Calculated properties

[DFT-r2SCAN] HfCr6Ga6 [Imm2, #44]: Hf 5d partial density of states at the Fermi level per eV per Hf atom = 0.50, Cr 3d partial density of states at the Fermi level per eV per Cr atom = 0.55, Ga 4s partial density of states at the Fermi level per eV per Ga atom = 0.050, Ga 4p partial density of states at the Fermi level per eV per Ga atom = 0.21
[DFT-r2SCAN] BaIrSi [Cmce, #64]: Ba 5d partial density of states at the Fermi level per eV per Ba atom = 0.33, Ir 5d partial density of states at the Fermi level per eV per Ir atom = 0.25, Si 3p partial density of states at the Fermi level per eV per Si atom = 0.32
[r²SCAN+rVV10] Ta2PtTe7 [C2/m, #12]: Pt 5d partial density of states at the Fermi level per eV per Pt atom = 0.041, Ta 5d partial density of states at the Fermi level per eV per Ta atom = 0.27, Te 5s partial density of states at the Fermi level per eV per Te atom = 0.004, Te 5p partial density of states at the Fermi level per eV per Te atom = 0.12
[DFT-r2SCAN] Dy4Zn5Ge6 [Cmc21, #36]: Dy 5d partial density of states at the Fermi level per eV per Dy atom = 0.11, Zn 3d partial density of states at the Fermi level per eV per Zn atom = 0.004, Ge 4s partial density of states at the Fermi level per eV per Ge atom = 0.007, Ge 4p partial density of states at the Fermi level per eV per Ge atom = 0.083